Simulation summary

We ran HSE06 hybrid DFT on WS2 (2H, freestanding monolayer, 4% biaxial tension) with Cl in place of one S atom (remark: a carrier spreads over the cell; such sites, shapes and spins missed their lab check) and found that its spin magnetic moment per supercell, charge state 0 is 1 Bohr magnetons, its shortest Cl–W bond length, charge state 0 is 2.50 Å and its QB(Cl) at q = 0 is -0.55 e.

We ran GGA-PBEsol on the band of the bend of GeH bonded to Ge and two Si (2 modes per cell) at the reacting site after the step SiH4(g) → SiH3* + H* (at two bonded surface atoms (bare Ge and bare Ge)) on otherwise H-covered Si(110) (1.3 nm² cell) (remark: not checked against measurements; the product may have lower forms; rough, from few k-points) and found that its sum of the two in-plane components of the infrared intensity per cell is 550 km/mol.

We ran B2GP-PLYP-D3(BJ)//ωB97X-D3(BJ) on the loss of H⁻ from WH2Cl on gas-phase electron attachment to leave neutral WHCl (remark: not checked against measurements) and found that its thermochemical onset at 0 K is 2.41 eV.

We ran ωB97X-D3(BJ) on the product complex for the gas-phase protonolysis reaction WCl5 + N2H4 → W(NH2NH)Cl4 + HCl (doublet) and found that its H-Cl internuclear distance for the bond formed in going from reactants to products is 1.31 Å and its Mayer bond order of the H–Cl bond formed in the reaction is 0.92.

We ran GGA-PBEsol on the (121) twin boundary in C54 TiSi2 (with a the shortest axis and c the longest) (remark: not checked against measurements) and found that its ideal work of separation is 2.89 J/m^2.

When an O vacancy near the interface of amorphous SiO2 on amorphous InGaZnO4 (3.1 Å into the amorphous InGaZnO4 from interface 2, total charge 0, reaction: the O vacancy + H2 → 2 H on its cations) is calculated with r²SCAN + harmonic transition-state theory (remark: one path at one site in one model; an end point may not be fully relaxed; more than one step, with one saddle converged; the path dips below its end; only H's modes are counted; no tunnelling; not checked against measurements), the KIE (kH/kD) of the reverse reaction at 125 °C is 0.8 and the KIE (kH/kD) of the reverse reaction at 400 °C is 1.0.

When Heusler InPt2Sc (r2SCAN structure) is calculated with PBEsol + Boltzmann transport with a constant relaxation time (remark: the same calculation in r2SCAN missed its lab check on Hall coefficients for a constant mean free path; the lattice has imaginary phonons at 295 K in one or more functionals), the ordinary low-field Hall coefficient RH at 295 K (negative for electrons) is 0.399 ×10⁻¹⁰ m³/C.

We ran HSE06 hybrid DFT on H interstitial in amorphous In-Ga-Zn-O (In:Ga:Zn = 1:4:1) (174-atom sample no. 1, Fermi level at the conduction band minimum, against ½H2) (remark: a learned potential made the glass; the activation energy is too high, to judge by measurements) and found that its formation plus migration energy for long-range diffusion, from the lowest-energy site, charge state +1 is 0.70 eV.

We ran DD-PBE0 on HSE06 geometries on an iron atom occupying a silicon lattice site (FeSi) in α-quartz silicon(IV) oxide (charge +1, spin 3/2, about C2 symmetry) and found that its total net spin on iron atoms is 3.25 electrons, its total net spin on oxygen atoms is -0.29 electrons and its total net spin on silicon atoms is 0.05 electrons.

When an O atom (bonded to 4 In at 2.08 to 2.32 Å) in amorphous In2O3 (defect-free, quenched sample 4) is calculated with r2SCAN meta-GGA (remark: such values missed their lab check; a learned potential made the glass), the NQCC C_Q for ¹⁷O is -2.18 MHz and the quadrupolar asymmetry is 0.40.

We ran GGA-PBEsol on (Mg, La) co-substituted perovskite SrHfO3 (1 Mg on Hf sites and 2 La on Sr sites per 8 formula units) (lowest arrangement found, stress-free, space group P1, pseudocubic axes a ≤ b ≤ c, single domain at 0 K and fixed strain) (remark: the same calculation in r2SCAN+rVV10 missed its lab check) and found that its directionally averaged static relative permittivity εr is 28.5, its zero-frequency relative permittivity along a is 29.1, its static relative permittivity along the b axis is 28.2 and its static relative permittivity along the c axis is 28.3.

We ran r²SCAN+rVV10 on the band of the Hf-O stretch of OH bonded to Hf (one mode per cell) at the reacting site after the step O-H* + HfI4 → O-HfI3* + HI on HfO2(-111) (monoclinic, hydroxylated, terminal OH 2.3/nm², bridging OH 2.3/nm²) (1.3 nm² cell) (remark: such values missed their lab check in r2SCAN+rVV10; the product may have lower forms) and found that its harmonic wavenumber is 597 cm⁻¹ and its harmonic vibrational frequency upon H-to-D isotopic substitution is 589 cm⁻¹.

When HCOOH adsorbed at the bare (001) face of β-Mo2N (coverage 0.69 per nm², intact) is calculated with vdW-DF2 (remark: the same calculation in r2SCAN+rVV10 missed its lab check; the surface is metastable, as it has a lower form), the energy of adsorption, negative when adsorption is favorable is -1.26 eV.

We ran harmonic transition-state theory on optB88-vdW//rev-vdW-DF2 on the reaction SiClF3* → SiF3* + Cl* on Ru/Si-terminated CsCl-type RuSi(110) (remark: the same calculation in rev-vdW-DF2 missed its lab check on barriers) and found that its log10(k1/s⁻¹), forward step, T = 200 °C is 5.3, its log10(k1/s⁻¹), forward step, T = 300 °C is 6.5, its log10(k1/s⁻¹), forward step, T = 400 °C is 7.3, its lg(k_rev/s⁻¹) at 300 °C, site-normalised, unit coverages is 0.9 and its log10 of the probability of reaction per surface impingement from the gas at 300 °C is -6.5.

We ran r2SCAN meta-GGA on boron in an interstitial position (B_{i}) in zinc-blende Si0.5Ge0.5 (F-43m, cubic) (an ordered alloy, charge +1) (remark: such values missed their lab check; one k-point can split like atoms by about 0.3 eV) and found that its Ge 2p core-electron binding energy shift ΔCEBE referenced to defect-free bulk (initial-state model, mean of 3 atoms at a distance of 2.2 Å from the defect centre) is 0.78 eV, its initial-state Ge 2p BE shift vs. pristine bulk (one atom, 3.2 Å from defect center) is 0.46 eV and its Ge 2p core-electron binding energy shift ΔCEBE referenced to defect-free bulk (initial-state model, mean of 3 atoms at a distance of 3.8 Å from the defect centre) is 0.36 eV.

When the hydroxylated (0001) surface of α-Al2O3, carrying 15.3 bridging OH per nm², with 1.5 HF per nm² adsorbed (1.37 nm² cell) is calculated with r²SCAN+rVV10 (remark: a rebuilt layer, which a real surface needn't reach), the ⟨q_Bader⟩ before modification, lifted surface O bonded to 1 added H is -1.44 e and the mean q_Bader(O) after modification, lifted surface O bonded to 1 added H atoms is -1.23 e.